At the optB86b-vdW on r2SCAN geometries level, vacancy-assisted calcium migration in Mo3Si in Pm-3n (Mo sublattice, paired with V_Mo, rich limits at the elemental references or the onset of spontaneous vacancy formation, other compounds not considered) (remark: the same calculation in r2SCAN missed its lab check; diffusion in real samples may be far faster) shows a Q with thermal equilibrium vacancies (Mo-rich limit) of 4.67 eV and a Q with thermal equilibrium vacancies (Si-rich limit) of 4.26 eV.
According to LAK on r2SCAN geometries, an O atom (bonded to 2 In and 2 Zn; 4.00 Å from the defect) at interstitial H (charge -1; as a hydroxyl; nearest metals Zn at 2.5 Å, Zn at 2.6 Å, Zn at 2.7 Å, Zn at 2.8 Å and Zn at 2.9 Å) in In-Zn-O in the amorphous phase (In:Zn at. ratio 1:2) (remark: such values missed their lab check; a learned potential made the glass; it may ionize in a larger cell; metals trap two of the electrons, and in HSE06 such forms are almost never as stable as charge +1; includes a lasting rearrangement of the glass) has an electric quadrupole coupling constant C_Q of the O-17 nucleus of -2.99 MHz.